{"compound": "TeCrO6", "space_group": "Pm", "method": "LDA+U", "CBM effective mass [m_0]": 0.99}
{"compound": "Ag3AsSe3", "space_group": "No. 161", "system": "under biaxial strain of +2.25% in the (0001) plane, other dimensions fixed", "method": "DFT (PBEsol)", "CBM effective mass [m_0]": 0.35}
{"compound": "Sc2GaAlO6", "space_group": "No. 187", "system": "-3% isotropic strain within the (0001) plane", "method": "DFT (PBEsol)", "CBM effective mass [m_0]": 0.61}
{"compound": "Mg2CdZnS4", "space_group": "No. 12", "method": "DFT (PBEsol)", "remark": "doubtful", "CBM effective mass [m_0]": 0.28}
{"compound": "TiSnPt2S8", "space_group": "No. 12", "method": "GFN1-xTB (tight binding)", "remark": "doubtful: it relaxed to a cell whose proportions differ from the given one's by over 8%", "CBM effective mass [m_0]": 0.92}
{"compound": "Na3Li2F5", "space_group": "R-3m", "method": "WC", "CBM effective mass [m_0]": 0.67}
{"compound": "Y2ScAlO6", "space_group": "No. 123", "method": "DFT (PBEsol)", "CBM effective mass [m_0]": 0.48}
{"compound": "LaLuTa2O8", "space_group": "P2", "system": "on the lattice of YLuTa2O8", "method": "DFT (PBE)", "remark": "doubtful", "CBM effective mass [m_0]": 1.81}
{"compound": "Ba2TiSnO6", "space_group": "No. 25", "system": "uniaxial strain ε = -1.6% along [001]", "method": "DFT (PBEsol)", "CBM effective mass [m_0]": 0.34}
{"compound": "TaNbO5", "space_group": "No. 11", "method": "DFT (PBE)", "CBM effective mass [m_0]": 0.57}
{"compound": "KBiTi2O6", "space_group": "No. 123", "method": "mBJ", "CBM effective mass [m_0]": 0.92}
{"compound": "Sn2GeSiO8", "space_group": "No. 65", "method": "DFT (PBE)", "CBM effective mass [m_0]": 0.22}